First-principles data

Osmium diffusing by the vacancy mechanism in tantalum nitride [#187] (on Ta's site, paired with a vacancy of Ta, rich limits set by the pure elements or spontaneous vacancies, ignoring other compounds) was studied in RPBE on r2SCAN geometries (remark: the same calculation in r2SCAN missed its lab check; diffusion in real samples may be far faster), where its activation energy of diffusion with equilibrium vacancies, Ta-rich equals 5.43 eV and its activation energy of diffusion with equilibrium vacancies, N-rich equals 3.54 eV.

Within optB86b-vdW on r2SCAN geometries, titanium diffusing by the vacancy mechanism in Nb4N3 [#139] (on Nb's site, paired with a vacancy of Nb, rich limits set by the pure elements or spontaneous vacancies, ignoring other compounds) (remark: the same calculation in r2SCAN missed its lab check; diffusion in real samples may be far faster) is found to have an activation energy of diffusion with equilibrium vacancies, Nb-rich of 5.58 eV and an activation energy of diffusion with equilibrium vacancies, N-rich of 3.57 eV.

Osmium diffusing by the vacancy mechanism in zirconium carbide [#225] (on Zr's site, paired with a vacancy of Zr, rich limits set by the pure elements or spontaneous vacancies, ignoring other compounds) was studied in PBEsol on r2SCAN geometries (remark: the same calculation in r2SCAN missed its lab check; a lower path may be missing; diffusion in real samples may be far faster), where its activation energy of diffusion with equilibrium vacancies, Zr-rich equals 10.63 eV and its activation energy of diffusion with equilibrium vacancies, C-rich equals 9.67 eV.

Rh migration by the vacancy mechanism in Os [P63/mmc] (on Os's site, paired with a vacancy of Os) was studied in r²SCAN (remark: this method missed its lab check on differences between solutes), where its intrinsic diffusion activation energy (equilibrium vacancies) equals 6.30 eV and its activation energy for diffusion with a frozen-in vacancy concentration equals 3.02 eV.

Mo migration by the vacancy mechanism in PtAl2 [Fm-3m] (on Al's site, paired with a vacancy of Al, rich limits set by the pure elements or spontaneous vacancies, ignoring other compounds) was studied in PBEsol on r2SCAN geometries (remark: the same calculation in r2SCAN missed its lab check; diffusion in real samples may be far faster), where its activation energy of diffusion with equilibrium vacancies, Pt-rich equals 2.64 eV and its activation energy of diffusion with equilibrium vacancies, Al-rich equals 3.94 eV.

Within optB86b-vdW on r2SCAN geometries, palladium diffusing by the vacancy mechanism in titanium monosilicide [#62] (on Ti's site, paired with a vacancy of Ti, axes b < c < a, rich limits set by the pure elements or spontaneous vacancies, ignoring other compounds) (remark: the same calculation in r2SCAN missed its lab check; diffusion in real samples may be far faster) is found to have an activation energy of diffusion with equilibrium vacancies, Ti-rich of 6.02 eV and an activation energy of diffusion with equilibrium vacancies, Si-rich of 4.47 eV.

Gold diffusing by the vacancy mechanism in vanadium aluminum carbide [#194] (on Al's site, paired with a vacancy of Al) was studied in RPBE on r2SCAN geometries (remark: the same calculation in r2SCAN missed its lab check; diffusion in real samples may be far faster), where its Ea for diffusion, equilibrium cv, vs. bulk Al equals 3.36 eV.

Within optB86b-vdW on r2SCAN geometries, palladium diffusing by the vacancy mechanism in tungsten carbide [#187] (on C's site, paired with a vacancy of C, rich limits set by the pure elements or spontaneous vacancies, ignoring other compounds) (remark: the same calculation in r2SCAN missed its lab check; an upper bound; diffusion in real samples may be far faster) is found to have an activation energy of diffusion with equilibrium vacancies, W-rich of 5.00 eV and an activation energy of diffusion with equilibrium vacancies, C-rich of 5.49 eV.

Within optB86b-vdW on r2SCAN geometries, Ca migration by the vacancy mechanism in TiB2 [P6/mmm] (on Ti's site, paired with a vacancy of Ti, rich limits set by the pure elements or spontaneous vacancies, ignoring other compounds) (remark: the same calculation in r2SCAN missed its lab check; may not be converged with the cell's size; diffusion in real samples may be far faster) is found to have an activation energy of diffusion with equilibrium vacancies, Ti-rich of 11.26 eV and an activation energy of diffusion with equilibrium vacancies, B-rich of 7.97 eV.

Within PBEsol on r2SCAN geometries, cadmium diffusing by the vacancy mechanism in molybdenum phosphide [#187] (on Mo's site, paired with a vacancy of Mo, rich limits set by the pure elements or spontaneous vacancies, ignoring other compounds) (remark: the same calculation in r2SCAN missed its lab check; a structure wasn't relaxed in its final electronic state; a saddle isn't fully relaxed; diffusion in real samples may be far faster) is found to have an activation energy of diffusion with equilibrium vacancies, Mo-rich of 6.21 eV and an activation energy of diffusion with equilibrium vacancies, P-rich of 4.68 eV.

Within RPBE on r2SCAN geometries, iridium diffusing by the vacancy mechanism in Ni2Al3 [#164] (on Ni's site, paired with a vacancy of Ni, rich limits set by the pure elements or spontaneous vacancies, ignoring other compounds) (remark: the same calculation in r2SCAN missed its lab check; diffusion in real samples may be far faster) is found to have an activation energy of diffusion with equilibrium vacancies, Ni-rich of 4.77 eV and an activation energy of diffusion with equilibrium vacancies, Al-rich of 3.29 eV.

Within PBEsol on r2SCAN geometries, potassium diffusing by the vacancy mechanism in zirconium nitride [#225] (on Zr's site, paired with a vacancy of Zr, rich limits set by the pure elements or spontaneous vacancies, ignoring other compounds) (remark: the same calculation in r2SCAN missed its lab check; diffusion in real samples may be far faster) is found to have an activation energy of diffusion with equilibrium vacancies, Zr-rich of 7.17 eV and an activation energy of diffusion with equilibrium vacancies, N-rich of 4.19 eV.

Within optB86b-vdW on r2SCAN geometries, vanadium diffusing by the vacancy mechanism in rhenium [#194] (on Re's site, paired with a vacancy of Re) (remark: the same calculation in r2SCAN missed its lab check on differences between solutes) is found to have an intrinsic diffusion activation energy (equilibrium vacancies) of 4.74 eV and an activation energy for diffusion with a frozen-in vacancy concentration of 1.40 eV.

Rhodium diffusing by the vacancy mechanism in trimolybdenum silicide [#223] (on Mo's site, paired with a vacancy of Mo, rich limits set by the pure elements or spontaneous vacancies, ignoring other compounds) was studied in r²SCAN (remark: this method missed its lab check; an upper bound; diffusion in real samples may be far faster), where its activation energy of diffusion with equilibrium vacancies, Mo-rich equals 4.43 eV and its activation energy of diffusion with equilibrium vacancies, Si-rich equals 3.99 eV.

Within PBEsol on r2SCAN geometries, La migration by the vacancy mechanism in RuAl [Pm-3m] (starting from La on Ru's site and a vacancy of Ru, whose lowest pair has La moved to Al's site, rich limits set by the pure elements or spontaneous vacancies, ignoring other compounds) (remark: the same calculation in r2SCAN missed its lab check; an upper bound; diffusion in real samples may be far faster) is found to have an activation energy of diffusion with equilibrium vacancies, Ru-rich of 3.74 eV and an activation energy of diffusion with equilibrium vacancies, Al-rich of 2.49 eV.

Niobium diffusing by the vacancy mechanism in palladium silicide [#189] (on Pd's site, paired with a vacancy of Pd, rich limits set by the pure elements or spontaneous vacancies, ignoring other compounds) was studied in optB86b-vdW on r2SCAN geometries (remark: the same calculation in r2SCAN missed its lab check; diffusion in real samples may be far faster), where its activation energy of diffusion with equilibrium vacancies, Pd-rich equals 3.32 eV and its activation energy of diffusion with equilibrium vacancies, Si-rich equals 2.31 eV.